When CsRbV2N4 [F-43m] is calculated with PBEsol+SOC (remark: doubtful: the cell and its end members may not have kept one structure), the ΔE_mix vs. Fd3̄m RbVN₂ and Fd3̄m CsVN₂ is -1.274 meV per atom.